Calculated properties

[HSE] VFrTe2(001) slab (space group C2/c, no. 15), film 5.6 angstroms in thickness: magnetic moment = 0.5 μB per atom
[HSE] SnTiSSe3, neutral tin-on-selenium antisite defect (site 4 of 6) in a sheet, 36-atom cell, μ_i = μ_i(pure element) (remark: doubtful: it includes the strain energy of another functional's geometry): defect formation energy = 1.3 eV
[r²SCAN] Pd7ScGe2, slab cut parallel to the (100) plane, ~8 Å thick, indexed on the ordered crystal's axes, outermost Pd replaced by Pt: E_vac − E_F = 4.9 eV
[r²SCAN] NiNb2(100) slab (space group I4/mcm, no. 140), film 6.2 angstroms in thickness: average nearest-neighbor distance ⟨d_NN⟩ = 2.513 angstrom, z_max − z_min of the slab's atomic positions = 4.521 angstrom, shortest nearest-neighbor distance = 2.428 angstrom